DFT results

* pristine Ru(0001), surface Ru atom (bonded to 9 Ru, and to C of the adsorbate; 0.1 Å above the adsorbate-free surface's top heavy atom; one of 2 alike) beside intact adsorbed CF2, surface coverage 0.99 nm⁻²: r2SCAN+rVV10 shortest Ru–Ru bond 2.63 Å, longest Ru-Ru bond distance 2.75 Å, substrate–adsorbate bond distance d(Ru–C) 2.06 Å